DFT results

Hf4SnC2Bi (space group P-6m2), neutral bismuth-on-tin antisite defect, relative to the pure elements, supercell of 32 atoms by r2SCAN => E_f 0.69 eV
InGaN2 (space group R3m), neutral In-on-Ga antisite, 28-atom cell, from the pure elements by r2SCAN => E_f 0.83 eV
Ga6AlAs7 (space group Imm2), neutral gallium-on-arsenic antisite defect (site 3 of 4), relative to the pure elements, supercell of 28 atoms by PBEsol => E_f 1.97 eV
Mg2YCu9 (space group C2/m), neutral copper-on-magnesium antisite defect, relative to the pure elements, supercell of 36 atoms by PET-MAD-S 1.6 (machine-learned potential) => E_f 0.88 eV